DFT results

Hf1 N1 Zr4(110) surface (P-1), 7.4 Å film; r2SCAN; surface energy: 1.90 J/m2
Al1 Au1 Ta2(100) surface (I4/mmm), 3.9 Å film; HSE06; calculated band gap: 0.00 eV